Simulation summary

Q: What does HSE06 on r²SCAN geometries give for an O atom (bonded to 1 In and 2 Ga; 3.71 Å from the defect) at interstitial H (charge -1; as H on metal; nearest metals In at 1.7 Å, In at 3.0 Å, Ga at 3.2 Å, In at 3.3 Å and Zn at 3.6 Å) in reduced-density amorphous InGaZnO4 (ρ = 4.75 g cm⁻³) (remark: such values missed their lab check; a learned potential made the glass; usually not the lowest form at this charge)?
A: The ¹⁷O quadrupole coupling constant (C_Q) is 4.30 MHz.

Task: estimate the HSE06 on r²SCAN geometries result for an O atom (bonded to 1 In, 2 Ga and 1 Zn; to 2 Ga and 1 Zn without the defect; 3.04 Å from the defect) at an O vacancy (charge 0; the missing O was bonded to 2 In and 2 Zn; nearest metals Zn at 1.7 Å, In at 2.2 Å, In at 2.6 Å, Zn at 3.0 Å and Ga at 3.1 Å) in amorphous multicomponent oxide with In, Ga and Zn cations in a mole ratio of 1:1:2 (remark: such values missed their lab check; a learned potential made the glass).
Answer: ¹⁷O quadrupole coupling constant (C_Q) 3.66 MHz

Task: estimate the HSE06 on r²SCAN geometries result for an O atom (bonded to 3 Ga and 1 Zn; 3.95 Å from the defect) at interstitial H (charge +1; as a hydroxyl; nearest metals Zn at 2.5 Å, In at 2.6 Å, In at 2.9 Å, In at 3.1 Å and Ga at 3.2 Å) in amorphous multicomponent oxide with In, Ga and Zn cations in a mole ratio of 4:2:3 (remark: such values missed their lab check; a learned potential made the glass).
Answer: ¹⁷O quadrupole coupling constant (C_Q) 2.76 MHz

Q: What does r2SCAN give for an O atom (bonded to 1 In and 2 Ga; 1.85 Å from the defect) at interstitial H (charge +1; as a hydroxyl; nearest metals In at 2.6 Å, Ga at 2.8 Å, In at 2.8 Å, Ga at 3.0 Å and Ga at 3.0 Å) in amorphous In-Ga-O with In:Ga = 1:1 (remark: such values missed their lab check; a learned potential made the glass)?
A: The ¹⁷O quadrupole coupling constant (C_Q) is 3.50 MHz and the η (EFG) is 0.49.

Q: What does r²SCAN with semicore states give for an O atom (bonded to 1 In, 1 Ga and 2 Zn at 1.91 to 2.12 Å) in amorphous multicomponent oxide with In, Ga and Zn cations in a mole ratio of 3:1:2 (defect-free, quenched sample 3) (remark: such values missed their lab check; a learned potential made the glass)?
A: The ¹⁷O quadrupole coupling constant (C_Q) is 2.66 MHz.

Q: What does r2SCAN give for an O atom (bonded to 1 In and 2 Ga; 3.33 Å from the defect) at interstitial H (charge -1; as H on metal; nearest metals In at 1.8 Å, Ga at 2.7 Å, Ga at 2.7 Å, Zn at 2.8 Å and Zn at 2.9 Å) in amorphous multicomponent oxide with In, Ga and Zn cations in a mole ratio of 1:3:2 (remark: such values missed their lab check; a learned potential made the glass; usually not the lowest form at this charge)?
A: The ¹⁷O quadrupole coupling constant (C_Q) is 4.72 MHz and the η (EFG) is 0.80.

Q: What does HSE06 on r²SCAN geometries give for an O atom (bonded to 1 In, 1 Ga and 1 Zn; 3.72 Å from the defect) at an O vacancy (charge 0; the missing O was bonded to 2 In and 2 Zn; nearest metals In at 1.7 Å, Zn at 2.1 Å, In at 2.2 Å, Zn at 2.6 Å and Ga at 3.2 Å) in amorphous multicomponent oxide with In, Ga and Zn cations in a mole ratio of 3:1:1 (remark: such values missed their lab check; a learned potential made the glass)?
A: The ¹⁷O quadrupole coupling constant (C_Q) is -2.86 MHz.

Q: What does r2SCAN give for an O atom (bonded to 1 In and 3 Zn; 3.66 Å from the defect) at an O vacancy holding one H (charge +1; as H on metal; the missing O was bonded to 1 In and 3 Zn; nearest metals Zn at 2.0 Å, Zn at 2.0 Å, In at 2.4 Å, Zn at 2.4 Å and Zn at 3.2 Å) in amorphous In-Zn-O with In:Zn = 1:3 (remark: such values missed their lab check; a learned potential made the glass; the sign means little, as η is near 1)?
A: The ¹⁷O quadrupole coupling constant (C_Q) is -1.40 MHz and the η (EFG) is 0.90.

Task: estimate the LAK on r²SCAN geometries result for an O atom (bonded to 2 In and 2 Zn; 3.88 Å from the defect) at an O vacancy (charge +2; the missing O was bonded to 1 In and 3 Zn; nearest metals Zn at 2.0 Å, In at 2.3 Å, Zn at 2.4 Å, Zn at 2.5 Å and In at 3.6 Å) in amorphous multicomponent oxide with In, Ga and Zn cations in a mole ratio of 5:1:6 (remark: such values missed their lab check; a learned potential made the glass).
Answer: ¹⁷O quadrupole coupling constant (C_Q) -2.92 MHz

Task: estimate the HSE06 on r²SCAN geometries result for an O atom (bonded to 2 In and 2 Ga; 2.57 Å from the defect) at an O vacancy holding one H (charge +1; as H on metal; the missing O was bonded to 2 Ga and 1 Zn; nearest metals Ga at 1.9 Å, Zn at 1.9 Å, Ga at 2.4 Å, Ga at 2.4 Å and Ga at 3.4 Å) in amorphous multicomponent oxide with In, Ga and Zn cations in a mole ratio of 2:1:1 (remark: such values missed their lab check; a learned potential made the glass).
Answer: ¹⁷O quadrupole coupling constant (C_Q) 1.74 MHz